Simulation summary

| Compound | Symmetry | Case | Theory | Remark | Principal ⁴⁷Ti hyperfine value (smallest in size) [MHz] | Principal ⁴⁷Ti hyperfine value (middle in size) [MHz] | Principal ⁴⁷Ti hyperfine value (largest in size) [MHz] | Core-polarization part of the isotropic ⁴⁷Ti hyperfine coupling [MHz] |
|---|---|---|---|---|---|---|---|---|
| anatase TiO2 | I41/amd | Ni on Ti's site, charge +2, spin 1, about C2 symmetry, nucleus: Ti with 6 O at 1.81 to 2.16 Å, 2.16 Å from the atom with the most spin, mean of 2 alike | HSE06 | hardly checked against measurements for such a metal; a lower, rearranged state exists | 0.96 | 1.12 | 1.31 | -0.38 |